DFT results

crystal  space group  method  interband ε_2 averaged over 800–2500 nm
W3NiP4  Pm, #6  r2SCAN  30
MoGaAl4  P6_322, #182  r2SCAN  20
Y4Co3Al16  P4/mmm, #123  r2SCAN  34
TaCo4Al3  I4/mmm, #139  r2SCAN  21
Mg3CuAu12  P4/mmm, #123  r2SCAN  21
RuPt6Zn  P4/mmm, #123  r2SCAN  56
Hf4GaBi  I422, #97  r2SCAN  25
La2Ir2Zn  C2/c, #15  r2SCAN  34
GeNb3O6  P6_3/mcm, #193  r2SCAN  0.84
La3Ni8Cu  R3m, #160  r2SCAN  48
V6W5Ge  Immm, #71  r2SCAN  57
PtAu8Zn2  C2/m, #12  r2SCAN  26
LuPtSn  P-62m, #189  r2SCAN  17
MoRh5Ga4  P4/mmm, #123  r2SCAN  34
Ti4CrMn5  P4/mmm, #123  r2SCAN  31
Zr2InSb3  P-4m2, #115  r2SCAN  20
Sc8Si3Te4S  R-3m  r2SCAN  8.4
Pd3Au12Zn  P4/mmm, #123  r2SCAN  21
Hf2MnPt  P4/mmm, #123  r2SCAN  21
ScZr2Zn5  I4/mmm, #139  r2SCAN  33
Y2ZrSb3  I4/mmm, #139  r2SCAN+rVV10  10
Pt3RhTe8  R-3m  r2SCAN+rVV10  15
Sr4AlBi4  P4_2/nmc, #137  r2SCAN+rVV10  6.9
D022 HfGa3  I4/mmm  r2SCAN  15